First-principles data

We ran PBE0-D3(BJ)//ωB97X-D3(BJ) on the gas-phase dissociative electron attachment e⁻ + Ge(O)Me2 → GeMe2⁻ + O (remark: not checked against measurements) and found that its thermochemical onset at 0 K is 4.11 eV.
When the aqueous equilibrium [Cu(H3SiO4)(H2O)5]⁺ ⇌ [Cu(H3SiO4)(OH)(H2O)3] + H2O + H⁺ (ligand, in any protonation state: silicate) is calculated with ωB97M-V/SMD//B3LYP-D4 with no outer waters and a literature proton hydration energy (remark: this method missed its lab check; the method's mean absolute error on like measurements is 4.1 log units), the −log K$_{a}$ at 25 °C is 5.1 and the standard Gibbs energy of reaction (Δ$_{r}$G°) at 25 °C is 29.3 kJ/mol.